Computed values

At the PBEsol on r2SCAN geometries level, Cu on Zr's site in ZrB2 (P6/mmm) (remark: not checked against measurements; may not be converged with the cell's size) shows a heat of solution of copper (references: bulk Cu and bulk Zr) of 5.08 eV.